Calculated properties

ωB97M-V/C-PCM//B3LYP-D4 run on aqueous cleavage of the Ge-Ge bond of Ge(GeH3)(OH)2-GeH3 (a cluster model of germanium) by HF with HCl, 3 further explicit waters, etchant at 1 mol/L, its parts already together, an alternative to the lowest path found, associative path (remark: this method missed its lab check; ωB97M-V's barriers for Ge and SiGe are far above those from measured etch rates) finished: Gibbs energy barrier at 25 °C (largest rise from the reactants or any minimum reached first) = 152.6 kJ/mol